DFT results

Formula & System & Functional & Remark & Result \\
\hline
Zr at the Σ7 (321)[-111] symmetric tilt grain boundary in bcc Mo & areal solute density 1/0.93 nm⁻² & DFT-r2SCAN & not checked against measurements & surface segregation energy from a substitutional site in bulk Mo, solute at its most stable site on either fracture surface (negative if bound) -1.04 eV \\
gas-phase dissociative electron attachment e⁻ + ZnMe(OMe) → Zn(OMe)⁻ + CH3 & - & r²SCAN-D4//ωB97X-D3(BJ) & not checked against measurements & 0 K thermochemical limit for the reaction 1.40 eV \\
Y/V co-substituted ZrO2 (monoclinic, P21/c) with cation fractions of 9.38% and 9.38%, respectively & σ = 0, single SQS configuration, Zr26Y3V3O64 & DFT-HSE06 & not checked against measurements & one third of the trace of the optical dielectric tensor 4.60 \\
Fd-3m Ge_(1−x)P_x with x = 1.56% (6.8×10²⁰ substitutional P atoms per cm³) & neutral dopants in a periodic supercell, undoped r2SCAN lattice parameters, without SOC, CBM taken at L & HSE06 on r²SCAN geometries & not checked against measurements; the sampled k-points may miss some valleys & E_F − E_CBM 0.375 eV \\